Calculated properties

Formula; Method; Remark; Result
AgPt on top of a-ZrO2; r2SCAN; "a learned potential made the glass; this method failed a lab check: effective work function on HfO₂"; effective metal work function 4.50 eV
MoNb on top of a-ZrO2; r2SCAN; "a learned potential made the glass; this method failed a lab check: effective work function on HfO₂"; effective metal work function 3.93 eV
Hf3Ag on top of a-ZrO2; r2SCAN; "a learned potential made the glass; this method failed a lab check: effective work function on HfO₂"; effective metal work function 3.72 eV
TaZr on top of a-HfO2; r2SCAN; "a learned potential made the glass; this method failed a lab check: effective work function on HfO₂"; effective metal work function 3.56 eV
Sb3Ti on amorphous HfSiO4; r2SCAN; "a learned potential made the glass; this method failed a lab check: effective work function on HfO₂"; effective metal work function 4.61 eV
SbTa on top of a-ZrO2; r2SCAN; "a learned potential made the glass; this method failed a lab check: effective work function on HfO₂"; effective metal work function 4.50 eV
Au3Mg on top of a-HfO2; r2SCAN; "a learned potential made the glass; this method failed a lab check: effective work function on HfO₂"; effective metal work function 3.96 eV
Ru on top of a-HfO2; r2SCAN; "a learned potential made the glass; this method failed a lab check: effective work function on HfO₂"; effective metal work function 4.47 eV
Co3Rh on top of a-Al2O3; r2SCAN; "a learned potential made the glass; this method failed a lab check: effective work function on HfO₂"; effective metal work function 4.59 eV
Ag3Al on top of a-HfSiO4; r2SCAN; "a learned potential made the glass; this method failed a lab check: effective work function on HfO₂"; effective metal work function 4.13 eV
Ga3Ti on top of a-Al2O3; r2SCAN; "a learned potential made the glass; this method failed a lab check: effective work function on HfO₂"; effective metal work function 4.10 eV
Sc on amorphous SiO2; r2SCAN; a learned potential made the glass; "effective metal work function 3.30 eV; vacuum WF of the gate electrode with the dielectric removed 3.11 eV; ideal work of separation with unrelaxed surfaces 3.84 J m⁻²"
SbTa on amorphous Al2O3; r2SCAN; "a learned potential made the glass; this method failed a lab check: effective work function on HfO₂"; effective metal work function 4.70 eV
Mo3Sc on top of a-ZrO2; r2SCAN; "a learned potential made the glass; this method failed a lab check: effective work function on HfO₂"; effective metal work function 3.70 eV
GaPt on amorphous Al2O3; r2SCAN; "a learned potential made the glass; this method failed a lab check: effective work function on HfO₂"; effective metal work function 4.33 eV
IrLa on amorphous ZrO2; r2SCAN; "a learned potential made the glass; this method failed a lab check: effective work function on HfO₂"; effective metal work function 3.61 eV
Ti3Mo on top of a-Al2O3; r2SCAN; "a learned potential made the glass; this method failed a lab check: effective work function on HfO₂"; effective metal work function 3.84 eV
W3Zr on top of a-ZrO2; r2SCAN; "a learned potential made the glass; this method failed a lab check: effective work function on HfO₂"; effective metal work function 3.78 eV
LaSb on top of a-SiO2; r2SCAN; a learned potential made the glass; "effective metal work function 3.12 eV; vacuum WF of the gate electrode with the dielectric removed 2.62 eV; ideal work of separation with unrelaxed surfaces 1.37 J m⁻²"
La3Al on top of a-HfO2; r2SCAN; "a learned potential made the glass; this method failed a lab check: effective work function on HfO₂"; effective metal work function 3.33 eV
MnW on top of a-Al2O3; r2SCAN; "a learned potential made the glass; this method failed a lab check: effective work function on HfO₂"; effective metal work function 4.09 eV
Zr3Sn on top of a-HfSiO4; r2SCAN; "a learned potential made the glass; this method failed a lab check: effective work function on HfO₂"; effective metal work function 4.03 eV
Pt3Rh on top of a-SiO2; r2SCAN; a learned potential made the glass; "effective metal work function 5.16 eV; vacuum WF of the gate electrode with the dielectric removed 5.30 eV; ideal work of separation with unrelaxed surfaces 0.541 J m⁻²"
NiZr on amorphous Al2O3; r2SCAN; "a learned potential made the glass; this method failed a lab check: effective work function on HfO₂"; effective metal work function 3.75 eV